[transition-state theory on optB88-vdW//r2SCAN+rVV10] bare Ru(0001) surface, (diisopropylamino)silane adsorbed on a full inhibitor layer of aniline (bound by aniline → C6H6N* + ½ H2; 1.9 per nm²), 1.57 nm² supercell, gas pressure 10 Pa (remark: not checked against measurements; with estimated vibrations): log10 of the equilibrium fractional coverage of the molecular (non-dissociated) precursor state at 250 °C, ignoring its reactions = 0.0
[transition-state theory on r2SCAN+rVV10] bare Cu(111) surface, bis(cyclopentadienyl)ruthenium adsorbed on a full inhibitor layer of butylphosphonic acid (bound by BuPO3H2 → PC4H10O3* + ½ H2; 5.4 per nm²), 1.48 nm² supercell, gas pressure 10 Pa (remark: not checked against measurements; with estimated vibrations): log10 of the equilibrium fractional coverage of the molecular (non-dissociated) precursor state at 250 °C, ignoring its reactions = -8.9
[transition-state theory on optB88-vdW//r2SCAN+rVV10] amorphous SiO2 with 4.1 OH per nm², tricarbonyl(2,3-dimethylbutadiene)ruthenium adsorbed on a full inhibitor layer of bis(dimethylamino)dimethylsilane (bound by SiMe2(NMe2)2 + H* → SiC4H12N* + C2H7N; 2.1 per nm²), less one molecule per cell,, 1.45 nm² cell, gas at 10 Pa (remark: not checked against measurements; one patch of a glass that a learned potential made; the reference layer relaxed to a lower form; the slab has a lower form; with estimated vibrations): log10 of the equilibrium fractional coverage of the molecular (non-dissociated) precursor state at 250 °C, ignoring its reactions = -6.7
[transition-state theory on r2SCAN+rVV10] bare W(110) surface, H2O adsorbed on a full inhibitor layer of trimethoxy(propyl)silane (bound by Si(nPr)(OMe)3 → SiC5H13O2* + CH2O* + ½ H2; 2.0 per nm²), 1.48 nm² supercell, gas pressure 10 Pa (remark: this method missed its lab check on layers' densities and losses; the reference surface relaxed to a lower form): log10 of the equilibrium fractional coverage of the molecular (non-dissociated) precursor state at 250 °C, ignoring its reactions = -9.5
[transition-state theory on r2SCAN+rVV10] bare amorphous Al2O3, HfCl4 adsorbed, 1.11 nm² cell, gas at 10 Pa (remark: one patch of a glass that a learned potential made): log10 of the equilibrium fractional coverage of the molecular (non-dissociated) precursor state at 250 °C, ignoring its reactions = 0.0
[transition-state theory on rev-vdW-DF2//r2SCAN+rVV10] amorphous HfO2 surface with an OH density of 6.7 nm⁻², (cyclopentadienyl)tris(dimethylamido)hafnium adsorbed on a full inhibitor layer of 1,3-dimethylimidazol-2-ylidene (bound by IMe + H* → C5H9N2*; 0.8 per nm²), 1.19 nm² supercell, gas pressure 10 Pa (remark: not checked against measurements; it binds more strongly between the inhibitors; one patch of a glass that a learned potential made; with estimated vibrations): log10 of the equilibrium fractional coverage of the molecular (non-dissociated) precursor state at 250 °C, ignoring its reactions = -10.6
[transition-state theory on HSE06-D3(BJ)//r2SCAN+rVV10] Cu2O(100) with 5.6 bridging OH per 100 Å² (model for the native oxide on copper), HfCl4 adsorbed on a full inhibitor layer of bis(dimethylamino)dimethylsilane (bound by SiMe2(NMe2)2 + H* → SiC4H12N* + C2H7N; 1.4 per nm²), 1.43 nm² supercell, gas pressure 10 Pa (remark: not checked against measurements; with estimated vibrations): log10 of the equilibrium fractional coverage of the molecular (non-dissociated) precursor state at 250 °C, ignoring its reactions = 0.0
[transition-state theory on optB88-vdW//r2SCAN+rVV10] a-Si3N4 with 4.3 NH2/nm² and 4.3 NH/nm², (diethylamino)trimethylsilane adsorbed, 1.16 nm² supercell, gas pressure 10 Pa (remark: not checked against measurements; one patch of a glass that a learned potential made; the slab has a lower form): log10 of the equilibrium fractional coverage of the molecular (non-dissociated) precursor state at 250 °C, ignoring its reactions = -5.3
[transition-state theory on optB88-vdW//r2SCAN+rVV10] model native oxide of Mo: a-MoO3, 4.1 OH nm⁻², HfCl4 adsorbed on a full inhibitor layer of butylphosphonic acid (bound by BuPO3H2 + OH* → PC4H10O3* + H2O; 3.4 per nm²), less one molecule per cell,, 1.46 nm² supercell, gas pressure 10 Pa (remark: not checked against measurements; one patch of a glass that a learned potential made; the reference layer relaxed to a lower form; with estimated vibrations): log10 of the equilibrium fractional coverage of the molecular (non-dissociated) precursor state at 250 °C, ignoring its reactions = -0.6
[transition-state theory on rev-vdW-DF2//r2SCAN+rVV10] bare TiN(100), bis(tert-butylimido)bis(dimethylamido)molybdenum adsorbed on a full inhibitor layer of pyridine (bound by pyridine → C5H4N* + ½ H2; 4.5 per nm²), less one molecule per cell,, 1.78 nm² cell, gas at 10 Pa (remark: not checked against measurements; with estimated vibrations): log10 of the equilibrium fractional coverage of the molecular (non-dissociated) precursor state at 250 °C, ignoring its reactions = -10.7
[transition-state theory on rev-vdW-DF2//r2SCAN+rVV10] bare Mo(110) surface, tetrakis(dimethylamido)hafnium adsorbed on a full inhibitor layer of 3-hexyne (bound by hexyne → C6H9* + ½ H2; 3.3 per nm²), less one molecule per cell,, 1.54 nm² supercell, gas pressure 10 Pa (remark: not checked against measurements; with estimated vibrations): log10 of the equilibrium fractional coverage of the molecular (non-dissociated) precursor state at 250 °C, ignoring its reactions = -9.2
[transition-state theory on ωB97M-V//r2SCAN+rVV10] hydroxylated wurtzite ZnO(0001), with 5.6 bridging OH per nm², butanethiol adsorbed, 1.08 nm² cell, gas at 10 Pa (remark: not checked against measurements; includes a rearrangement of the surface; the polar slab has an unscreened field): log10 of the equilibrium fractional coverage of the molecular (non-dissociated) precursor state at 250 °C, ignoring its reactions = -5.6